r2SCAN+rVV10 gives NaLi₂Sb (#225) (remark: doubtful: it includes the strain energy of another functional's geometry) a formation energy of -0.7 eV/atom.
HSE06 predicts that the (001) surface plane of TiVSi₄ (#12) (7.1 Å thick layer) has a density of states within about 0.2 eV of the Fermi level of 0.248 states/eV per atom.